Calculated properties

* SrCu$_4$Ag (#216), lattice fixed to that of SrPd$_4$Ag: DFT (PBEsol) density of states within about 0.2 eV of the Fermi energy 0.527 states/eV per atom, isotropically averaged Drude plasma energy 4.578 eV, orientationally averaged ρλ figure of merit 14.49 10⁻¹⁶ Ω m²
* LuIn2Al (P4/mmm): DFT (PBEsol) electrical resistivity at 300 K 11 μΩ cm